First-principles data

* cubic cobalt monosilicide (P2$_{1}$3), freestanding 0.66 nm thick membrane with (100) surface orientation, made, 12 at. layers, each face Co/Si-term. and cut 0.87 Å above next Co/Si layer, ordered O(ads) on top face, 5.2 at./nm², T = 300 K, I ∥ lower-conductance in-plane <100>: PBEsol on rescaled r2SCAN geometries (remark: not checked against measurements; for the clean film: functionals differ widely on its moments) G$_{bal}$/G$_{bal}$,clean along the same crystal direction 0.734
* MoP (P-6m2), free-standing 0.8 nm thick (0001) film, 5 atomic layers, both faces Mo-terminated, with 5.5 F atoms/nm² adsorbed in an ordered layer on the top face, 300 K, current along [1-100]: RPBE on rescaled r2SCAN geometries (remark: not checked against measurements; for the clean film: functionals differ widely on its moments) G$_{bal}$/G$_{bal}$,clean along the same crystal direction 0.702